DFT results

| formula | space group | theory | result |
|---|---|---|---|
| AlIn2Ga2As5 | Cm, No. 8 | r2SCAN | ρ_calc 5.135 g/cm^3; ⟨dNN⟩ 2.492 angstrom; lattice constant a 21.44 angstrom; cell length b 4.125 angstrom; c-axis length 5.858 angstrom; conventional-cell β 105.8 ° |
| TaNb2Co6Cu3 | Immm, No. 71 | vdW-DF3-opt1 | density of states within about 0.4 eV of the Fermi energy 0.563 states/eV per atom |
| Na2MgZnSb2 | P-4m2, No. 115 | HSE06 | lattice constant a 4.826 angstrom; c-axis length 6.827 angstrom; ρ_calc 3.961 g/cm^3; ⟨dNN⟩ 2.946 angstrom; mean bond length at the Sb site for 8-fold coordination 2.956 angstrom |
| AuPbAsO4 | P-1 | PBEsol | Hill shear modulus 16.37 GPa; Young's modulus E in the Hill approximation 42.67 GPa; VRH Poisson's ratio 0.303; longitudinal sound speed in the polycrystalline material 2.682 km/s; S-wave velocity of the polycrystalline material 1.425 km/s |